Simulation summary

HfNb2Te6 (space group C2/m)
functional: r2SCAN+rVV10
formation energy from the elements: -0.6 eV atom⁻¹

LuScCu2O2SeS (space group Imm2)
functional: SevenNet-0 (machine-learned potential)
formation energy from the elements: -1.9 eV atom⁻¹

Al2ZnTi3 (space group P4/mmm, tetragonal)
functional: GGA-PBEsol
formation energy from the elements: -0.4 eV atom⁻¹

Pd2Sr3Ge4 (space group C2/m, monoclinic)
functional: r²SCAN
formation energy from the elements: -0.8 eV atom⁻¹

BiAlO3 (space group C2/m, monoclinic)
functional: revTPSS
remark: doubtful: it includes the strain energy of another functional's geometry
formation energy from the elements: -2.1 eV atom⁻¹

CdSnO3 (space group Pnma)
functional: GGA-PBEsol
formation energy from the elements: -1.5 eV atom⁻¹

ordered La2PtPdAs1.5P0.5 (space group Imm2, orthorhombic)
functional: GGA-PBEsol
formation energy from the elements: -1.3 eV atom⁻¹

Ca4AgPd3Zn2 (space group C2)
functional: r2SCAN+SOC
remark: doubtful: it includes the strain energy of another functional's geometry
formation energy from the elements: -0.6 eV atom⁻¹

AgPd2V (space group P4/mmm, tetragonal)
functional: MACE-MPA-0 (machine-learned potential)
formation energy from the elements: -0.2 eV atom⁻¹

W3HfN2 (space group P4mm, tetragonal)
functional: GGA-PBEsol
formation energy from the elements: -0.7 eV atom⁻¹

ordered Hf0.75Zr0.25O2 (space group P-42m, tetragonal)
functional: GGA-PBEsol
formation energy from the elements: -3.5 eV atom⁻¹

Zn2Hg3CdS6 (space group P3m1, trigonal)
functional: r²SCAN
formation energy from the elements: -0.5 eV atom⁻¹

InAuTe2 (space group Pccm, orthorhombic), sheet, 1 layer
functional: rVV10
formation energy from the elements: 0.0 eV atom⁻¹

CoNiPt2Se8 (space group P1)
functional: rVV10
formation energy from the elements: -0.3 eV atom⁻¹

Cu4Ni3 (space group R3m, rhombohedral)
functional: r²SCAN
formation energy from the elements: 0.0 eV atom⁻¹

ZnPbTe2 (space group P3m1, trigonal), sheet, 1 layer
functional: r²SCAN
remark: doubtful: it includes the strain energy of another functional's geometry
formation energy from the elements: -0.3 eV atom⁻¹

Ba2ZnAsBi (space group P21/m, monoclinic)
functional: SevenNet-0 (machine-learned potential)
formation energy from the elements: -0.9 eV atom⁻¹

Co4VTi3 (space group P4/mmm, tetragonal)
functional: GGA-PBEsol
formation energy from the elements: -0.3 eV atom⁻¹

NbTl2CsTe4 (space group I-42m, tetragonal)
functional: GGA-PBEsol
formation energy from the elements: -0.4 eV atom⁻¹

Y3C (space group Immm, orthorhombic)
functional: PET-OMat-S (machine-learned potential)
formation energy from the elements: -0.2 eV atom⁻¹

CuY2Mg2 (space group Ibam, orthorhombic)
functional: PET-OMat-S (machine-learned potential)
formation energy from the elements: -0.1 eV atom⁻¹

V5Ir (space group Cmmm)
functional: MS1
remark: doubtful: it includes the strain energy of another functional's geometry
formation energy from the elements: -0.4 eV atom⁻¹

PbKP (space group P63mc, hexagonal)
functional: SCAN+rVV10
remark: doubtful: it includes the strain energy of another functional's geometry
formation energy from the elements: -0.4 eV atom⁻¹

ordered Zn0.25Cd0.75GeN2 (space group P1, triclinic)
functional: SevenNet-0 (machine-learned potential)
formation energy from the elements: 0.0 eV atom⁻¹